Simulation summary

| Crystal | Symmetry | Functional | σ_abs/V for a small spherical nanoparticle in water at λ = 400–700 nm [μm²/μm³] | σ_abs/V for a small spherical nanoparticle in water at λ = 700–1350 nm [μm²/μm³] |
|---|---|---|---|---|
| Mg2Zn2Ga | Immm | r2SCAN meta-GGA | 8.5 | 3.3 |
| Ca3IrGa3 | No. 12 | r2SCAN meta-GGA | 24 | 7.0 |
| Mg3NiPd2Ga3 | P-62m | r2SCAN meta-GGA | 19 | 3.2 |
| TmMnGe | No. 62 | r2SCAN meta-GGA | 15 | 5.3 |
| Pd3InSb8 | No. 148 | r2SCAN+rVV10 | 11 | 3.6 |
| La3Zn3Al2 | No. 63 | r2SCAN meta-GGA | 16 | 4.7 |
| Sc3AuGe3 | No. 12 | r2SCAN meta-GGA | 13 | 6.3 |
| BaAuZn2Al | No. 44 | r2SCAN meta-GGA | 20 | 4.2 |